clean TiN(100) slab, intact adsorbed CH3, adsorbate coverage of 0.86 per nm² by r2SCAN on r2SCAN+rVV10 geometries → work function with the adsorbate 3.17 eV
bare Cu(100), reacted H2O2 (split into 2 × OH (on Cu)), coverage 0.99 per nm² by r2SCAN on r2SCAN+rVV10 geometries (remark: other products may be lower) → work function with the adsorbate 3.86 eV